Computed values

InGaZnO4 (amorphous), In atom (bonded to 6 O at 2.15 to 2.28 Å), sample 1, generated by quenching, no defect introduced; LAK on r²SCAN geometries (remark: such values missed their lab check, which had only other elements; a learned potential made the glass); ¹¹⁵In C_Q -134 MHz